Computed values

Calculations on tetragonal Hf-Mo-Ag compound Hf2MoAg [P4/mmm] with r²SCAN yield a lowest optical phonon frequency at Γ (imaginary shown as negative) of 79.12 1/cm. Calculations on CdZn3S4 [Amm2] with r²SCAN yield a lowest optical phonon frequency at Γ (imaginary shown as negative) of 50.99 1/cm, an ε∞ (isotropic average) of 5.473 and a n_avg (long-wavelength limit, mean over directions) of 2.339. With r²SCAN+rVV10, we obtain for rhombohedral Pb2STe [R-3m] (P = 2 GPa) a lowest optical phonon frequency at Γ (imaginary shown as negative) of 56.39 1/cm. With SevenNet-0 (machine-learned potential), we obtain for ScTaO4 [I41md] a lowest optical phonon frequency at Γ (imaginary shown as negative) of 99.44 1/cm. Calculations on monoclinic SiSSe [C2/m] (-3% biaxial strain parallel to (001)) with rVV10 yield a lowest optical phonon frequency at Γ (imaginary shown as negative) of 65.46 1/cm. With HSE, we obtain for tetragonal Nb-Mo compound NbMo3 [P42/mmc] a lowest optical phonon frequency at Γ (imaginary shown as negative) of 120.0 1/cm. Calculations on orthorhombic Ba-Y-Zn compound BaYZn4 [Immm] (keeping the CaYZn4 lattice) with HSE yield a lowest optical phonon frequency at Γ (imaginary shown as negative) of -48.32 1/cm. Calculations on orthorhombic Rb2InGaH4 (rubidium indium gallium hydride) [Amm2] with r²SCAN yield a lowest optical phonon frequency at Γ (imaginary shown as negative) of 62.72 1/cm. With HSE, we obtain for cubic Ni3SnN (nickel tin nitride) [Pm-3m] (-3% biaxial strain parallel to (111)) a lowest optical phonon frequency at Γ (imaginary shown as negative) of 67.28 1/cm. With GGA-PBEsol, we obtain for tetragonal Zr-Rh-Au-Zn compound ZrRhAuZn [I-4m2] a lowest optical phonon frequency at Γ (imaginary shown as negative) of 111.4 1/cm. With DFT-LDA, we obtain for cubic PbNbO3 (lead niobium oxide) [Pm-3m] a lowest optical phonon frequency at Γ (imaginary shown as negative) of 62.93 1/cm. Calculations on orthorhombic InGa2AlAs4 (indium gallium aluminum arsenide) [Pmm2] (+0.8% biaxial strain parallel to (001)) with GGA-PBEsol yield a lowest optical phonon frequency at Γ (imaginary shown as negative) of 52.64 1/cm. Calculations on rhombohedral MgBiO3 (magnesium bismuth oxide) [R-3] ((10-10) biaxial strain, ε∥ = +2%, ε⊥ = 0) with HISS yield a lowest optical phonon frequency at Γ (imaginary shown as negative) of 95.65 1/cm. Calculations on tetragonal BaRh2GaAs (barium rhodium gallium arsenide) [I4mm] with SevenNet-0 (machine-learned potential) yield a lowest optical phonon frequency at Γ (imaginary shown as negative) of 61.46 1/cm. Calculations on rhombohedral cesium hexafluoroaurate(V) [R-3m] (+1% biaxial strain parallel to (0001)) with GGA-PBEsol yield a lowest optical phonon frequency at Γ (imaginary shown as negative) of -26.36 1/cm. With SevenNet-l3i5 (machine-learned potential), we obtain for orthorhombic Pb2CdS3 (lead cadmium sulfide) [Immm] a lowest optical phonon frequency at Γ (imaginary shown as negative) of -46.89 1/cm. Calculations on In4Al3P6Sb [Cm] with HSE yield a lowest optical phonon frequency at Γ (imaginary shown as negative) of 56.75 1/cm. Calculations on monoclinic Ca2Cu4Te3Se [Cm] (P = 6 GPa) with SevenNet-l3i5 (machine-learned potential) yield a lowest optical phonon frequency at Γ (imaginary shown as negative) of 34.85 1/cm. Calculations on trigonal Hg2SeTe [P3m1] (+1.5% uniaxial deformation along [1-100]) with GGA-PBEsol yield a lowest optical phonon frequency at Γ (imaginary shown as negative) of 16.88 1/cm. With r²SCAN, we obtain for AgInTe2 [R3m] a lowest optical phonon frequency at Γ (imaginary shown as negative) of 25.99 1/cm. Calculations on orthorhombic Hf3BN2 [Immm] (-1.5% biaxial strain parallel to (001)) with GGA-PBEsol yield a lowest optical phonon frequency at Γ (imaginary shown as negative) of 131.0 1/cm. Calculations on trigonal BaV2PdO8 (barium vanadium palladium oxide) [P-3] ((11-20) biaxial strain, ε∥ = +2%, ε⊥ = 0) with r²SCAN yield a lowest optical phonon frequency at Γ (imaginary shown as negative) of 63.78 1/cm, an ε∞ (isotropic average) of 5.141 and a n_avg (long-wavelength limit, mean over directions) of 2.267. Calculations on tetragonal Co-Ni-Al compound Co2NiAl3 [P4/mmm] with HSE yield a lowest optical phonon frequency at Γ (imaginary shown as negative) of 152.8 1/cm. With HSE, we obtain for orthorhombic Ti2MnB2 (titanium manganese boride) [Cmmm] a lowest optical phonon frequency at Γ (imaginary shown as negative) of 239.2 1/cm.